Simulation summary

Crystal  Space group  System  Method  Remark  Isotropic ⁸⁹Y hyperfine coupling a [MHz]  Axial ⁸⁹Y hyperfine coupling b (A∥ = a + 2b) [MHz]
monoclinic zirconia  P2_1/c  defect pair of C at the O position and Y at the Zr position, charge +2, spin 1/2, on the O site with 3 Zr at a mean 2.09 Å, about C1 symmetry, nucleus: Y with 6 O at 2.15 to 2.30 Å and 1 C at 2.67 Å, part of the defect, 2.67 Å from the atom with the most spin  r2SCAN on HSE06 geometries  the isotropic part lacks core polarization  1.97  -0.27
C-type yttrium oxide  -  defect pair of F at the O position and F at the O position, charge -1, spin 1/2, about C1 symmetry, nucleus: Y with 6 O at 2.24 to 2.37 Å, 3.74 Å from the atom with the most spin  hybrid DFT (HSE06)  hardly checked against measurements for such a metal; the orbital term is left out, and may be large; the isotropic part lacks core polarization  -17.2  -2.64
sapphire (alumina)  -  defect pair of F at the O position and Y at the Al position, charge 0, spin 1/2, about C1 symmetry, nucleus: Y with 6 O at 2.08 to 2.97 Å and 1 F at 2.12 Å, part of the defect and with the most spin  r2SCAN on HSE06 geometries  hardly checked against measurements for such a metal; this charge is never the stable one; the orbital term is left out, and may be large; the isotropic part lacks core polarization  -46.5  -6.20
monoclinic hafnium oxide  -  defect pair of Al at the Hf position and Y at the Hf position, charge -1, spin 1/2, about C1 symmetry, nucleus: Y with 7 O at 2.14 to 2.53 Å, part of the defect, 2.53 Å from the atom with the most spin  PBEsol on HSE06 geometries  this charge is never the stable one; the isotropic part lacks core polarization  -9.51  -2.20
aluminum nitride (AlN)  -  defect pair of Ti at the Al position and Y at the Al position, charge 0, spin 1/2, about Cs symmetry, nucleus: Y with 5 N at 2.16 to 2.90 Å, part of the defect, 3.14 Å from the atom with the most spin  DD-PBE0 on HSE06 geometries  hardly checked against measurements for such a metal; the isotropic part lacks core polarization  2.02  -0.83